AlO3Ti [Pnma, no. 62] by DFT (r2SCAN) -> 589 nm reflectivity 10.04 %, RI at 589 nm 1.922, k (589 nm) 0.086, RI at 193 nm 2.448, k (193 nm) 1.171
BCu2Pd6 [Fm-3m, no. 225], +2% equibiaxial strain in (001) by DFT (PBEsol) -> 589 nm reflectivity 64.44 %, RI at 589 nm 2.079, k (589 nm) 3.730, RI at 193 nm 1.540, k (193 nm) 1.569
TiMoNiRu5 [Pmm2] by TPSS -> 589 nm reflectivity 70.31 %, RI at 589 nm 3.761, k (589 nm) 5.293, RI at 193 nm 0.781, k (193 nm) 2.578
TaP (tantalum monophosphide) [I41md, no. 109], +1.5% equibiaxial strain in (100) by DFT-LDA -> 589 nm reflectivity 47.41 %, RI at 589 nm 4.104, k (589 nm) 2.272, RI at 193 nm 2.405, k (193 nm) 2.515